Computed values

Crystal	Symmetry	Theory	Formation energy from the elements [eV/atom]
Rb2FeTe2	Ibam	DFT-r2SCAN	-0.85
CsAl(SO4)2	P-3m1	DFT-r2SCAN	-2.03
MgTi2C	P6_3/mmc	DFT-r2SCAN	-0.54
Sr2CrVO6	P4/mmm	r²SCAN+U	-2.84